Ag on the Cu site (site 4 of 5) in Cu9Co4Ru [P-6m2, no. 187] (11.1% Ag substitution) was studied in PBEsol+DMFT (remark: doubtful: differences from other cells or methods may come from unequal k-meshes, smearings or other settings), where its largest lasting moment of a d shell in the paramagnet equals 1.174 μB and its largest instantaneous moment of a d shell equals 1.720 μB.
Nb substituting for Si in Ni2SiO4 [Fd-3m] (1 in 4) was studied in PBEsol+DMFT, where its largest lasting moment of a d shell in the paramagnet equals 1.879 μB and its largest instantaneous moment of a d shell equals 1.912 μB.
Within PBEsol+DMFT, a neutral Ga-on-Mg antisite in Mg2TiGa [P4/mmm] (32-atom cell) is found to have a largest lasting moment of a d shell in the paramagnet of 0.477 μB and a largest instantaneous moment of a d shell of 1.806 μB.
The (110) facet of CoRuZrHf [F-43m, no. 216] (t_film = 9.0 Å) was studied in PBEsol+DMFT, where its largest lasting moment of a d shell in the paramagnet equals 0.425 μB, its largest instantaneous moment of a d shell equals 1.514 μB and its mass enhancement of the quasiparticles equals 1.370.
Within PBEsol+DMFT, Mn2As2Se5S3 [P1, no. 1] is found to have a largest lasting moment of a d shell in the paramagnet of 2.728 μB and a largest instantaneous moment of a d shell of 3.059 μB.
Pd3Fe8Mn [Pmmm, no. 47] was studied in PBEsol+DMFT, where its largest lasting moment of a d shell in the paramagnet equals 3.586 μB and its largest instantaneous moment of a d shell equals 3.738 μB.
Cu substituting for Sc (site 2 of 3) in B-type Sc2O3 [C2/m] (1 in 12) was studied in PBEsol+DMFT, where its largest lasting moment of a d shell in the paramagnet equals 0.000 μB and its largest instantaneous moment of a d shell equals 0.820 μB.
Within PBEsol+DMFT, Os substituting for Fe (9-fold site) in Fe3Al4 [I4/mmm] (1 in 15) is found to have a largest lasting moment of a d shell in the paramagnet of 1.247 μB and a largest instantaneous moment of a d shell of 2.028 μB.
Within PBEsol+DMFT, a neutral Nb vacancy defect in Co4MoNb [P-6m2, no. 187] (36-atom supercell) is found to have a largest lasting moment of a d shell in the paramagnet of 0.453 μB and a largest instantaneous moment of a d shell of 1.812 μB.
Within PBEsol+DMFT, the (110) facet of IrCrTi2 [Fm-3m, no. 225] (t_film = 6.4 Å) is found to have a largest lasting moment of a d shell in the paramagnet of 3.754 μB and a largest instantaneous moment of a d shell of 3.951 μB.
The (001) facet of Co2Fe [C2/m, no. 12] (t_film = 11.9 Å) was studied in PBEsol+DMFT, where its largest lasting moment of a d shell in the paramagnet equals 2.275 μB and its largest instantaneous moment of a d shell equals 2.602 μB.
Within PBEsol+DMFT, Mn2Co3Ga [P-3m1] is found to have a largest lasting moment of a d shell in the paramagnet of 3.233 μB and a largest instantaneous moment of a d shell of 3.455 μB.
The (100) surface of HfCoSi [P4/nmm] (5.5 Å film) was studied in PBEsol+DMFT, where its largest lasting moment of a d shell in the paramagnet equals 0.332 μB, its largest instantaneous moment of a d shell equals 1.421 μB and its mass enhancement of the quasiparticles equals 1.300.
The (100) facet of NiPtFeMo [I-4m2, no. 119] (t_film = 7.2 Å) was studied in PBEsol+DMFT, where its largest lasting moment of a d shell in the paramagnet equals 2.597 μB and its largest instantaneous moment of a d shell equals 2.804 μB.
CoSe2 [Fd-3m, no. 227] was studied in PBEsol+DMFT, where its largest lasting moment of a d shell in the paramagnet equals 0.101 μB, its largest instantaneous moment of a d shell equals 1.360 μB and its mass enhancement of the quasiparticles equals 1.157.
Pt4NiAu [P4/mmm] was studied in PBEsol+DMFT, where its largest lasting moment of a d shell in the paramagnet equals 0.378 μB, its largest instantaneous moment of a d shell equals 1.061 μB and its mass enhancement of the quasiparticles equals 1.299.
Within PBEsol+DMFT, a 2D sheet of TiCl3 [C2/c, no. 15] (1 ML) is found to have a largest lasting moment of a d shell in the paramagnet of 0.988 μB and a largest instantaneous moment of a d shell of 1.396 μB.
Within PBEsol+DMFT, V2Se3 [C2/m, no. 12] is found to have a largest lasting moment of a d shell in the paramagnet of 0.277 μB, a largest instantaneous moment of a d shell of 1.875 μB and a mass enhancement of the quasiparticles of 1.387.
The (001) facet of Rh2Cr [I41/amd, no. 141] (t_film = 11.3 Å) was studied in PBEsol+DMFT, where its largest lasting moment of a d shell in the paramagnet equals 3.685 μB and its largest instantaneous moment of a d shell equals 3.908 μB.
The (001) facet of CoFe4 [Fmmm, no. 69] (t_film = 9.9 Å) was studied in PBEsol+DMFT, where its largest lasting moment of a d shell in the paramagnet equals 2.378 μB and its largest instantaneous moment of a d shell equals 2.681 μB.
MnPSe4 [C2/m, no. 12] was studied in PBEsol+DMFT, where its largest lasting moment of a d shell in the paramagnet equals 2.680 μB and its largest instantaneous moment of a d shell equals 3.025 μB.
Within PBEsol+DMFT, Re on the Ti site in L21 AlCo2Ti (on 1 of 8 sublattice sites) is found to have a largest lasting moment of a d shell in the paramagnet of 0.540 μB and a largest instantaneous moment of a d shell of 1.583 μB.
Within PBEsol+DMFT, a neutral La vacancy defect in Ga6CrLa2 [Fm-3m, no. 225] (36-atom supercell) (remark: not the ground state) is found to have a largest lasting moment of a d shell in the paramagnet of 1.984 μB and a largest instantaneous moment of a d shell of 2.755 μB.
Within PBEsol+DMFT, the neutral O self-interstitial in SnNiCu2O4 [P2/m, no. 10] (32-atom supercell) is found to have a largest lasting moment of a d shell in the paramagnet of 1.873 μB and a largest instantaneous moment of a d shell of 1.909 μB.